At the rev-vdW-DF2//r2SCAN+rVV10 level, the etch step *Hf + *OH + HI(g) → *Hf-I + H2O(g) (HI turning OH into H2O) on amorphous HfO2 with 6.7 OH per nm² (1.19 nm² cell) (remark: not checked against measurements; one patch of a glass that a learned potential made) shows an energy of the separated products relative to the separated reactants of -0.44 eV, a reaction energy from the separated reactants to the separated products, at the best site found of -0.57 eV, a reaction energy from the separated reactants to the adsorbed products, before desorption of -1.15 eV and an energy to desorb the gaseous product of 0.71 eV.
At the DD-r2SCAN level, a phosphorus substitutional on nitrogen (PN) in beta-trisilicon tetranitride (on N bonded to 3 Si at 1.73 Å on average, magnetization 0 μB per cell at charge +2 and 1 μB per cell at charge +1) (remark: one charge is never the lowest (negative U); such values missed their lab check) shows a vertical emission energy for recombination of a conduction band electron with the defect in charge state +2 of 2.71 eV, a Franck-Condon photoionization energy for electron release from charge +1 of 6.64 eV, a vertical photoluminescence energy for hole capture at charge +1 of 0.32 eV and an E_opt (vertical), hole photoionization to the valence band from charge +2 of 4.24 eV.